First-principles data

Cr substituting for Mo (site 2 of 4) in VMo7 [P4/mmm] (1 in 28) was studied in GGA-PBEsol, where its density of states within about 0.4 eV of the Fermi energy equals 0.581 states/eV per atom.
D022 vanadium trialuminide was studied in rSCAN, where its density of states within about 0.4 eV of the Fermi energy equals 0.252 states/eV per atom.
Within r²SCAN, Ga at the Pt position in L12 Pt3Co (doped with 8.33% gallium) is found to have a density of states within about 0.4 eV of the Fermi energy of 0.708 states/eV per atom, a spin polarisation in the vicinity of the Fermi level of -28.85 %, a M_tot per cell of 11.62 μB and a largest on-site spin moment of 2.214 μB.
Within HSE, a neutral Gd vacancy in GdH3 [P-3c1] (24-atom cell) is found to have a density of states within about 0.4 eV of the Fermi energy of 0.072 states/eV per atom, a M_tot per cell of 34.31 μB and a largest on-site spin moment of 6.923 μB.
Within r²SCAN, Zn substituting for Ni in PdNi2S4 [I41/amd] (1 in 8) is found to have a density of states within about 0.4 eV of the Fermi energy of 0.513 states/eV per atom.
A neutral W-on-Nb antisite in WNb2TaS8 [Imm2] (24-atom supercell) was studied in HSE06+D3(BJ) (remark: doubtful: the cells may differ in a second way, such as a distortion that only some of them made, so their differences needn't come from the stated change), where its density of states within about 0.4 eV of the Fermi energy equals 0.337 states/eV per atom.
Within LDA, NbTiPb2O6 [P4/mmm] is found to have a density of states within about 0.4 eV of the Fermi energy of 0.264 states/eV per atom.
Na at the Ti position in Pd2Ti [I4/mmm] (site fraction 1/9) was studied in HLE17, where its density of states within about 0.4 eV of the Fermi energy equals 0.713 states/eV per atom.
ordered MnP0.5As0.5 [Pmn21] was studied in GGA-PBEsol, where its density of states within about 0.4 eV of the Fermi energy equals 0.618 states/eV per atom, its spin polarisation in the vicinity of the Fermi level equals -36.11 % and its largest on-site spin moment equals 1.566 μB.
Ga at the B position (site 1 of 3) in hP12-tungsten diboride [P63/mmc] (doped with 12.5% gallium) was studied in GGA-PBEsol, where its density of states within about 0.4 eV of the Fermi energy equals 0.377 states/eV per atom.
Within GGA-PBEsol, a neutral vacant Zr site in GaZr4Si [I422] (24-atom supercell) is found to have a density of states within about 0.4 eV of the Fermi energy of 0.951 states/eV per atom.
Within rVV10, As at the N position in Sn2La6NO [Fm-3m] (site fraction 1/4) is found to have a density of states within about 0.4 eV of the Fermi energy of 0.845 states/eV per atom.